crystal; symmetry; case; functional; remark; energy per atom referenced to the Pm-3m structure [meV per atom]
cubic SrHfO3; Pm-3m; started as Pmmm; PBEsol; -; 0.00
elemental silicon; Cmcm, No. 63; -; rev-vdW-DF2; -; 0.33
Sc₃MgO; Cmcm, No. 63; -; optB88-vdW; doubtful: it includes the strain energy of another functional's geometry; 61.90
lanthanum monoantimonide; F-43m, No. 216; -; LDA; doubtful: it includes the strain energy of another functional's geometry; 425.1
CsPbBr3; Amm2; -; PBEsol; -; -10.84
KTaO3; Pm-3m; started as P4mm; MS2; doubtful: it includes the strain energy of another functional's geometry; -0.04